Benchmark for bcc V

Band gap
- calculated, HSE06 hybrid DFT: 0.00 eV
- calculated, GW (G0W0 from PBEsol): 0.00 eV
- calculated, vdW-DF-C09: 0.00 eV
- calculated, GGA-PBE: 0.00 eV
- calculated, GGA-PBEsol: 0.00 eV
- calculated, r2SCAN+rVV10: 0.00 eV
- calculated, MS2: 0.00 eV
- calculated, HSE12: 0.00 eV
- calculated, DFT-LDA: 0.00 eV
- calculated, AM05: 0.00 eV
- calculated, r2SCAN meta-GGA: 0.00 eV
- calculated, WC+SOC: 0.00 eV
- calculated, MS-PBEl: 0.00 eV
- calculated, LAK: 0.00 eV
- lab: 0 eV (a metal, no gap)